DFT results

When the band of the O-H stretch of OH bonded to Ga and In (one mode per cell) at the reacting site after the step O-H* + O-SiH2(NHtBu)* → (O)2SiH2* + tBuNH2 (earlier: SiH2(NHtBu)2 binds at O-H and loses NHtBu as tBuNH2) on OH-terminated amorphous InGaZnO4 (6.9 OH nm⁻²) (lateral cell size 1.2 nm²) is calculated with r2SCAN+rVV10 (remark: such values missed their lab check in r2SCAN+rVV10; one small patch, and a learned potential made the glass; the product may have lower forms), the ω_harm is 3767 1/cm, the anharmonic wavenumber estimated from a Morse potential is 3580 1/cm and the ν̃_harm with H replaced by ²H is 2742 1/cm.
When the band of the Al-O stretch of OH bonded to two Al (the higher in wavenumber of 2 such; 3 modes per cell) at the reacting site after the step O-H* + Hf(MeCp)2Me(OMe) → O-Hf(MeCp)2(OMe)* + CH4 on hydroxylated α-Al2O3(0001) (15.3 bridging OH/nm²) (lateral cell size 1.4 nm²) is calculated with rev-vdW-DF2 (remark: such values missed their lab check in r2SCAN+rVV10; the product may have lower forms), the intensity-weighted average harmonic wavenumber is 703 1/cm.
We ran RPBE at r2SCAN's lattice on a hydrogen interstitial neighboring a nitrogen-site vacancy in 2H-aluminum nitride (charge -2, Cs symmetry, local vibrational mode: the 3rd highest of 3) and found that its harmonic vibrational wavenumber is 1149 1/cm.
We ran RPBE at r2SCAN's lattice on P on N's site next to interstitial N in wurtzite GaN (P63mc) (charge +1, C1 symmetry, local vibrational mode: the highest of 6 found about its light atoms) and found that its harmonic vibrational wavenumber is 781 1/cm.